Relaxed structures from a DFT study of the gas-phase abstraction Ru(cymene)(tmm) + CH3 → Ru(cyclo[C(CH(CH3)2)CHCHC(CH2)CHCH])(tmm) + CH4; cymene: p-cymene, tmm: trimethylenemethane

They can include metastable forms and fragments. Learned potentials proposed many of the starting structures.

The reactants' complex (15 C, 23 H and 1 Ru atoms, doublet), relaxed in ωB97X-D3(BJ):
39
pbc="F F F"
Ru 0.727 -0.352 0.269
C -0.253 -1.877 1.445
H -0.817 -2.619 0.869
H -0.741 -1.538 2.365
C 1.183 -1.948 1.424
C 1.825 -0.834 2.067
H 2.913 -0.743 1.981
H 1.397 -0.456 3.001
C 1.726 -2.263 0.133
H 1.213 -3.014 -0.477
H 2.811 -2.211 -0.003
C 2.776 2.314 0.317
H 2.837 3.354 -0.043
H 3.686 1.785 -0.001
H 2.754 2.331 1.416
C 1.545 1.638 -0.227
C 1.601 0.822 -1.376
H 2.559 0.65 -1.869
C 0.432 0.136 -1.846
H 0.53 -0.55 -2.688
C -0.811 0.271 -1.19
C -2.067 -0.452 -1.642
H -2.649 -0.65 -0.726
C -2.899 0.464 -2.551
H -2.344 0.698 -3.475
H -3.137 1.416 -2.052
H -3.847 -0.021 -2.836
C -1.784 -1.797 -2.311
H -2.726 -2.343 -2.482
H -1.3 -1.669 -3.293
H -1.129 -2.418 -1.682
C -0.864 1.124 -0.035
H -1.798 1.205 0.524
C 0.279 1.801 0.433
H 0.217 2.395 1.346
C -0.966 1.346 3.795
H -0.08 1.813 4.23
H -1.941 1.495 4.265
H -0.859 0.695 2.925
